First-principles data

According to r2SCAN+rVV10, amorphous Li2O-doped SiO2 (19.8 mol% Li2O) (remark: a learned potential made the glass) has a c_v (harmonic, 500 K) of 1.11 J/g·K and a c_v (harmonic, 600 K) of 1.18 J/g·K.
According to r2SCAN+rVV10, a-Si0.81Ca0.19O1.81 (remark: a learned potential made the glass; the cells have voids) has a c_v (harmonic, 100 K) of 0.272 J/g·K, a c_v (harmonic, 150 K) of 0.422 J/g·K, a c_v (harmonic, 200 K) of 0.545 J/g·K, a c_v (harmonic, 250 K) of 0.647 J/g·K, a c_v (harmonic, 300 K) of 0.731 J/g·K and a c_v (harmonic, 400 K) of 0.859 J/g·K.
According to r2SCAN+rVV10, a-Ge36Se22Te42 (remark: a learned potential made the glass) has a c_v (harmonic, 500 K) of 0.253 J/g·K and a c_v (harmonic, 600 K) of 0.254 J/g·K.
At the r²SCAN level, amorphous W41N33Al13Ir13 (remark: a learned potential made the glass) shows a c_v (harmonic, 500 K) of 0.211 J/g·K and a c_v (harmonic, 600 K) of 0.217 J/g·K.
According to r²SCAN, B26Co64Si10 amorphous alloy (remark: a learned potential made the glass) has a c_v (harmonic, 500 K) of 0.533 J/g·K and a c_v (harmonic, 600 K) of 0.545 J/g·K.
According to r2SCAN+rVV10, a-Zr0.56Hf0.37La0.07OxNy (N/(N+O) = 0.35) (remark: a learned potential made the glass) has a c_v (harmonic, 500 K) of 0.391 J/g·K and a c_v (harmonic, 600 K) of 0.404 J/g·K.
According to r2SCAN+rVV10, a-Si0.82Na0.12Ca0.06O1.76 (remark: a learned potential made the glass) has a c_v (harmonic, 100 K) of 0.289 J/g·K, a c_v (harmonic, 150 K) of 0.440 J/g·K, a c_v (harmonic, 200 K) of 0.565 J/g·K, a c_v (harmonic, 250 K) of 0.668 J/g·K, a c_v (harmonic, 300 K) of 0.754 J/g·K and a c_v (harmonic, 400 K) of 0.884 J/g·K.
At the r2SCAN+rVV10 level, amorphous Si57Zr22Mg21 oxynitride with 5% N (remark: a learned potential made the glass) shows a c_v (harmonic, 500 K) of 0.818 J/g·K and a c_v (harmonic, 600 K) of 0.863 J/g·K.
At the r2SCAN+rVV10 level, amorphous In40Sn34Si26 oxide (remark: a learned potential made the glass) shows a c_v (harmonic, 100 K) of 0.174 J/g·K, a c_v (harmonic, 150 K) of 0.257 J/g·K, a c_v (harmonic, 200 K) of 0.322 J/g·K, a c_v (harmonic, 250 K) of 0.373 J/g·K, a c_v (harmonic, 300 K) of 0.411 J/g·K and a c_v (harmonic, 400 K) of 0.464 J/g·K.
At the r2SCAN+rVV10 level, a-Ga2O3-SnO2-ZnO (27.4 mol% Ga2O3 and 21.7 mol% ZnO, balance SnO2) (remark: a learned potential made the glass) shows a c_v (harmonic, 100 K) of 0.181 J/g·K, a c_v (harmonic, 150 K) of 0.270 J/g·K, a c_v (harmonic, 200 K) of 0.339 J/g·K, a c_v (harmonic, 250 K) of 0.391 J/g·K, a c_v (harmonic, 300 K) of 0.430 J/g·K and a c_v (harmonic, 400 K) of 0.479 J/g·K.
At the r2SCAN+rVV10 level, amorphous Si73Zr12Ti9B6 oxide (remark: a learned potential made the glass) shows a c_v (harmonic, 100 K) of 0.255 J/g·K, a c_v (harmonic, 150 K) of 0.390 J/g·K, a c_v (harmonic, 200 K) of 0.501 J/g·K, a c_v (harmonic, 250 K) of 0.594 J/g·K, a c_v (harmonic, 300 K) of 0.672 J/g·K and a c_v (harmonic, 400 K) of 0.789 J/g·K.
At the r2SCAN+rVV10 level, amorphous Al78Hf16Ta6 oxide (remark: a learned potential made the glass) shows a c_v (harmonic, 100 K) of 0.159 J/g·K, a c_v (harmonic, 150 K) of 0.270 J/g·K, a c_v (harmonic, 200 K) of 0.368 J/g·K, a c_v (harmonic, 250 K) of 0.447 J/g·K, a c_v (harmonic, 300 K) of 0.509 J/g·K and a c_v (harmonic, 400 K) of 0.594 J/g·K.
According to r2SCAN+rVV10, amorphous Al46Ta38Hf16 oxide (remark: a learned potential made the glass) has a c_v (harmonic, 100 K) of 0.137 J/g·K, a c_v (harmonic, 150 K) of 0.214 J/g·K, a c_v (harmonic, 200 K) of 0.277 J/g·K, a c_v (harmonic, 250 K) of 0.328 J/g·K, a c_v (harmonic, 300 K) of 0.367 J/g·K and a c_v (harmonic, 400 K) of 0.419 J/g·K.
At the r2SCAN+rVV10 level, a-B0.48N0.39C0.08H0.05 (3.013 g/cm3) (remark: a learned potential made the glass; the glass is under strong stress) shows a c_v (harmonic, 500 K) of 1.35 J/g·K and a c_v (harmonic, 600 K) of 1.52 J/g·K.
At the r2SCAN+rVV10 level, a-Sb56Se44 (remark: a learned potential made the glass) shows a c_v (harmonic, 100 K) of 0.191 J/g·K, a c_v (harmonic, 150 K) of 0.216 J/g·K, a c_v (harmonic, 200 K) of 0.227 J/g·K, a c_v (harmonic, 250 K) of 0.232 J/g·K, a c_v (harmonic, 300 K) of 0.235 J/g·K and a c_v (harmonic, 400 K) of 0.238 J/g·K.
According to r2SCAN+rVV10, a-Ga14Ge27Si13Te46 (remark: a learned potential made the glass) has a c_v (harmonic, 500 K) of 0.266 J/g·K and a c_v (harmonic, 600 K) of 0.268 J/g·K.
According to r2SCAN+rVV10, a-Hf0.51Al0.49OxNy (N/(N+O) = 0.14) (remark: a learned potential made the glass) has a c_v (harmonic, 500 K) of 0.438 J/g·K and a c_v (harmonic, 600 K) of 0.456 J/g·K.
According to r2SCAN+rVV10, a-Si0.58Al0.15B0.14Sr0.13OxNy (N/(N+O) = 0.58) (remark: a learned potential made the glass) has a c_v (harmonic, 500 K) of 0.863 J/g·K and a c_v (harmonic, 600 K) of 0.921 J/g·K.
According to r2SCAN+rVV10, a-ZrO2-Bi2O3-TiO2-HfO2 (17.7 mol% TiO2, 10.5 mol% Bi2O3 and 7.7 mol% HfO2, balance ZrO2) (remark: a learned potential made the glass) has a c_v (harmonic, 100 K) of 0.161 J/g·K, a c_v (harmonic, 150 K) of 0.244 J/g·K, a c_v (harmonic, 200 K) of 0.309 J/g·K, a c_v (harmonic, 250 K) of 0.355 J/g·K, a c_v (harmonic, 300 K) of 0.389 J/g·K and a c_v (harmonic, 400 K) of 0.431 J/g·K.
At the r2SCAN+rVV10 level, amorphous Ge31As14Se55 (remark: a learned potential made the glass) shows a c_v (harmonic, 500 K) of 0.320 J/g·K and a c_v (harmonic, 600 K) of 0.322 J/g·K.
At the r2SCAN+rVV10 level, amorphous Al63Y37 oxide (remark: a learned potential made the glass) shows a c_v (harmonic, 500 K) of 0.727 J/g·K and a c_v (harmonic, 600 K) of 0.758 J/g·K.
According to r2SCAN+rVV10, amorphous In51Sn49 oxide (remark: a learned potential made the glass) has a c_v (harmonic, 500 K) of 0.427 J/g·K and a c_v (harmonic, 600 K) of 0.440 J/g·K.
According to r2SCAN+rVV10, a-S10Sb17Se73 (remark: a learned potential made the glass) has a c_v (harmonic, 100 K) of 0.222 J/g·K, a c_v (harmonic, 150 K) of 0.259 J/g·K, a c_v (harmonic, 200 K) of 0.277 J/g·K, a c_v (harmonic, 250 K) of 0.286 J/g·K, a c_v (harmonic, 300 K) of 0.292 J/g·K and a c_v (harmonic, 400 K) of 0.298 J/g·K.
According to r2SCAN+rVV10, amorphous Hf42La31Al15Zr12 oxide (remark: a learned potential made the glass) has a c_v (harmonic, 100 K) of 0.144 J/g·K, a c_v (harmonic, 150 K) of 0.212 J/g·K, a c_v (harmonic, 200 K) of 0.264 J/g·K, a c_v (harmonic, 250 K) of 0.302 J/g·K, a c_v (harmonic, 300 K) of 0.330 J/g·K and a c_v (harmonic, 400 K) of 0.365 J/g·K.